Relaxed structures from a DFT study of cleavage through a sheet of Te on Ru sites in the (0001) plane of Ru (P63/mmc); 3.95 Te per nm² or 1 per 4 primitive cells of the plane, neutral cell, cut between atomic planes 2.13 Å apart

They can include metastable forms, forms that only their symmetry keeps from distorting, and reference structures, such as a clean host or a free molecule. Many lattices were held, and may come from another functional. Learned potentials proposed many of the starting structures, and made any amorphous part.

A slab (31 Ru and 1 Te atoms), relaxed in r2SCAN with the first 8 atoms held:
32
Lattice="5.4084 0 0 2.7042 4.6838 0 0 0 27.4" pbc="T T F"
Ru 1.352 0.781 12.641
Ru 4.056 0.781 12.641
Ru 2.704 3.123 12.641
Ru 5.408 3.123 12.641
Ru 2.704 1.561 14.771
Ru 5.408 1.561 14.771
Ru 4.056 3.903 14.771
Ru 6.76 3.903 14.771
Ru 2.698 1.558 6.335
Ru 5.409 1.569 6.335
Ru 4.056 3.903 6.341
Ru 6.766 3.9 6.335
Ru 1.35 0.778 8.375
Ru 4.056 0.781 8.385
Ru 2.707 3.122 8.376
Ru 5.407 3.125 8.375
Ru 2.702 1.561 10.512
Ru 5.409 1.564 10.512
Ru 4.056 3.903 10.526
Ru 6.762 3.901 10.512
Ru 1.364 0.773 16.899
Ru 4.057 0.78 16.89
Ru 2.704 3.136 16.901
Ru 5.396 3.117 16.899
Ru 5.392 1.524 18.989
Ru 2.748 1.568 18.993
Ru 6.735 3.936 18.991
Ru 4.053 3.903 19.064
Ru 1.607 0.787 21.088
Ru 5.262 2.875 21.091
Ru 2.56 3.359 21.093
Te 4.034 0.774 22.15

A slab (31 Ru and 1 Te atoms), relaxed in r2SCAN with the first 8 atoms held:
32
Lattice="5.4084 0 0 2.7042 4.6838 0 0 0 27.4" pbc="T T F"
Ru 1.352 0.781 12.641
Ru 4.056 0.781 12.641
Ru 2.704 3.123 12.641
Ru 5.408 3.123 12.641
Ru 2.704 1.561 14.771
Ru 5.408 1.561 14.771
Ru 4.056 3.903 14.771
Ru 6.76 3.903 14.771
Ru 2.703 1.562 6.336
Ru 5.41 1.564 6.336
Ru 4.047 3.909 6.338
Ru 6.759 3.901 6.336
Ru 1.349 0.78 8.377
Ru 4.056 0.781 8.385
Ru 2.703 3.125 8.377
Ru 5.402 3.126 8.375
Ru 2.701 1.563 10.511
Ru 5.409 1.564 10.514
Ru 4.055 3.904 10.523
Ru 6.759 3.901 10.514
Ru 1.358 0.774 16.901
Ru 4.057 0.78 16.89
Ru 2.713 3.121 16.901
Ru 5.405 3.124 16.881
Ru 2.729 1.547 19.019
Ru 5.397 1.513 18.986
Ru 4.064 3.899 19.037
Ru 6.797 3.937 18.986
Ru 5.466 3.089 21.028
Ru 1.203 0.747 21.115
Ru 2.659 3.269 21.115
Te 3.77 0.946 21.985

A periodic cell of the crystal with a sheet of the guest (Ru31Te), relaxed in r2SCAN:
{"group": "P-6m2", "cell": {"a": 5.408, "c": 17.15}, "sites": [["Ru", "1d", "1/3", "2/3", 0.5], ["Ru", "2g", 0, 0, 0.1274], ["Ru", "2g", 0, 0, 0.3757], ["Ru", "2h", "1/3", "2/3", 0.2514], ["Ru", "3j", 0.3281, 0.1641, 0], ["Ru", "3k", 0.3327, 0.1663, 0.5], ["Ru", "6n", 0.0006, 0.5003, 0.3762], ["Ru", "6n", 0.3303, 0.1651, 0.2527], ["Ru", "6n", 0.5028, 0.0056, 0.1304], ["Te", "1c", "1/3", "2/3", 0]]}
